Computed values

* gaseous [ZnF2]2, name: zinc difluoride dimer: PBE0-D3(BJ)//ωB97X-D3(BJ) (remark: not checked against measurements) adiabatic ionization energy (rearranged cation) 12.48 eV, vertical electron affinity (VEA) 1.03 eV, adiabatic EA (anion rearranges during geometry optimization) 1.92 eV, VDE of the anion after isomerisation 3.67 eV
* gaseous CHClBr, name: bromochloromethyl radical: r²SCAN-D4//ωB97X-D3(BJ) first adiabatic ionization energy 8.22 eV